| Crystal | Case | Functional | Remark | Result |
|---|---|---|---|---|
| monoclinic HfO2 | nitrogen-on-oxygen substitution (N_O), O site with 3 Hf ligands, mean bond length 2.08 Å, net spin moment 1 μB when the charge is +2 and 0 μB when it is +1, metastable geometry at charge +2 | HISS + one-dimensional multiphonon theory with HSE06 coupling | one charge is never the lowest (negative U); the host also self-traps holes; such values missed their lab check badly, and real capture can be far faster | direct multiphonon capture cross-section at 300 K (hole capture at charge +1) 1.7e-18 cm² |
| Ca-Ta co-doped wurtzite GaN with 4.17% Ca and 2.08% Ta on the cation sites | fully relaxed, single Ga45Ca2TaN48 SQS | r2SCAN | not checked against measurements | longitudinal sound speed along c at open circuit 7.71 km/s |